According to MS2, P incorporated on the C sublattice (PC) (site 1 of 6) in trigonal TaSi5C6 [#156] (with 16.7% phosphorus) (remark: doubtful: the average over energy may be far from the value at the Fermi level itself, and can even change the other way) has an average DOS within approximately ±0.4 eV of the Fermi level of 0.156 states/eV per atom. According to SCAN, orthorhombic Ti4Si3Ge [#69] has an average DOS within approximately ±0.4 eV of the Fermi level of 0.558 states/eV per atom. According to GGA-PBE, a neutral Mn vacancy in tetragonal CuMnAs [P4/nmm] (24-atom cell) has an average DOS within approximately ±0.4 eV of the Fermi level of 0.357 states/eV per atom, a spin polarization ratio near the Fermi energy of -6.82 %, a total magnetic moment per cell of 4.545 Bohr magnetons and a largest single-site spin moment (m_max) of 3.523 Bohr magnetons. According to r²SCAN, a neutral Ni vacancy (VNi) (site 4 of 4) in monoclinic Ti3CoNi4Si4 [#6] (cell size N_atoms = 24) has an average DOS within approximately ±0.4 eV of the Fermi level of 0.729 states/eV per atom. At the GGA-PBE level, a neutral Ge-on-Ta antisite in TaGe2 [P3212] (27-atom cell) shows an average DOS within approximately ±0.4 eV of the Fermi level of 0.339 states/eV per atom. At the GGA-PBEsol level, P substituting for Ge in Si4GeC3 [P-43m] (1 in 4) shows an average DOS within approximately ±0.4 eV of the Fermi level of 0.053 states/eV per atom. At the GGA-PBE level, Pd2PtCo3O6 [C2/m] shows an average DOS within approximately ±0.4 eV of the Fermi level of 0.298 states/eV per atom. According to GGA-PBE, Hf3ZrV2Re6 [P3m1] has an average DOS within approximately ±0.4 eV of the Fermi level of 0.767 states/eV per atom and an enthalpy of mixing ΔH_mix from the P63/mmc end members Hf2VRe3 and Zr2VRe3 of -0.087 meV per atom. At the r²SCAN level, Ga incorporated on the Nb sublattice (GaNb) in trigonal NbSi3C4 [#156] (1 of 4 replaced) shows an average DOS within approximately ±0.4 eV of the Fermi level of 0.132 states/eV per atom. At the PW91 level, monoclinic HfZr5N6 [#12] shows an average DOS within approximately ±0.4 eV of the Fermi level of 0.298 states/eV per atom. According to GGA-PBE, tetragonal YScV2Si4S4 [#107] has an average DOS within approximately ±0.4 eV of the Fermi level of 0.441 states/eV per atom. According to GGA-PBE, an isolated sheet of B2CTe has an average DOS within approximately ±0.4 eV of the Fermi level of 0.243 states/eV per atom. According to LDA, orthorhombic CrB4 [#58] has an average DOS within approximately ±0.4 eV of the Fermi level of 0.124 states/eV per atom. According to GGA-PBEsol, trigonal KBa2Nb3O9 [#164] has an average DOS within approximately ±0.4 eV of the Fermi level of 0.201 states/eV per atom. According to GGA-PBE, orthorhombic PdPtCd4MgZn [#42] has an average DOS within approximately ±0.4 eV of the Fermi level of 0.366 states/eV per atom and an enthalpy of mixing ΔH_mix from the Pmm2 end members PdPtCd4Zn2 and PdPtCd4Mg2 of -2.753 meV per atom. According to GGA-PBEsol, Cu incorporated on the Co sublattice (CuCo) (site 3 of 3) in orthorhombic Co3NiB2 [#65] (1 of 18 replaced) has an average DOS within approximately ±0.4 eV of the Fermi level of 0.942 states/eV per atom, a spin polarization ratio near the Fermi energy of -34.81 %, a total magnetic moment per cell of 13.49 Bohr magnetons and a largest single-site spin moment (m_max) of 1.033 Bohr magnetons. According to vdW-DF2, a neutral Pd-on-Pt antisite defect (PdPt) (site 2 of 2) in monoclinic PtPd2NiSi4 [#6] (cell size N_atoms = 32) has an average DOS within approximately ±0.4 eV of the Fermi level of 0.278 states/eV per atom. At the GGA-PBEsol level, S incorporated on the N sublattice (SN) in hexagonal WMoN2 [#194] (1 of 16 replaced) shows an average DOS within approximately ±0.4 eV of the Fermi level of 0.407 states/eV per atom. At the GGA-PBEsol level, hexagonal Cu4Zn [#187] (remark: doubtful) shows an average DOS within approximately ±0.4 eV of the Fermi level of 0.306 states/eV per atom. At the GGA-PBEsol level, orthorhombic LaCu3Ni2 [#65] shows an average DOS within approximately ±0.4 eV of the Fermi level of 0.477 states/eV per atom and an enthalpy of mixing ΔH_mix from the P6/mmm end members LaNi5 and LaCu5 of -35.16 meV per atom. At the GGA-PBEsol level, a neutral As-on-N antisite in GaAlNAs [R3m] (28-atom cell) shows an average DOS within approximately ±0.4 eV of the Fermi level of 0.140 states/eV per atom. At the GGA-PBE level, a neutral Al vacancy (VAl) (next to 6 Al and 4 Ni) in tetragonal Rh2Ni3Al10 [#123] (cell size N_atoms = 30) shows an average DOS within approximately ±0.4 eV of the Fermi level of 0.411 states/eV per atom. According to optB88-vdW, a neutral Zr vacancy (VZr) in monoclinic HfZrSe2Te2 [#10] (cell size N_atoms = 24) has an average DOS within approximately ±0.4 eV of the Fermi level of 0.365 states/eV per atom. According to WC, Zn incorporated on the Li sublattice (ZnLi) in hexagonal LiAg3 [#194] (25% Zn-doped, under +3% (0001) epitaxial strain) (remark: doubtful) has an average DOS within approximately ±0.4 eV of the Fermi level of 0.260 states/eV per atom. At the PBEsol+SOC level, O substituting for N (site 1 of 2) in Zr2NbCN2 [Imm2] (25% O) shows an average DOS within approximately ±0.4 eV of the Fermi level of 0.395 states/eV per atom. At the GGA-PBEsol level, K incorporated on the Ba sublattice (KBa) in tetragonal Ba2TaSnO6 [#123] (with 25% potassium) shows an average DOS within approximately ±0.4 eV of the Fermi level of 0.076 states/eV per atom. At the GGA-PBEsol level, hexagonal Ni7Si4 [#187] (remark: doubtful: the average over energy may be far from the value at the Fermi level itself, and can even change the other way) shows an average DOS within approximately ±0.4 eV of the Fermi level of 0.503 states/eV per atom. According to optB88-vdW, MAX-phase Ti2AlN has an average DOS within approximately ±0.4 eV of the Fermi level of 0.465 states/eV per atom. At the GGA-PBEsol level, a neutral Mo-on-Si antisite defect (MoSi) (site 2 of 3) in trigonal MoSi3C4 [#156] (cell size N_atoms = 32) shows an average DOS within approximately ±0.4 eV of the Fermi level of 0.351 states/eV per atom. At the GGA-PBE level, cubic Sc4Al3Ru [#229] (remark: doubtful) shows an average DOS within approximately ±0.4 eV of the Fermi level of 0.456 states/eV per atom. At the LDA level, a substitutional Zr dopant (ZrHf) in orthorhombic Hf [#63] (12.5% Zr-doped, under +0.75% (10-10) epitaxial strain) shows an average DOS within approximately ±0.4 eV of the Fermi level of 0.942 states/eV per atom. At the PBE+D3(BJ) level, monoclinic TaWS3Se [#12] (remark: doubtful) shows an average DOS within approximately ±0.4 eV of the Fermi level of 0.439 states/eV per atom.